Computed values

According to DFT (r2SCAN), Be2Zn2Se3S (Cm) has a volume of 19.0 A^3/atom.
At the DFT-PBEsol level, NiMoTiHf (P4mm) shows an electron-phonon resistivity at 300 K of 26.1 μΩ-cm.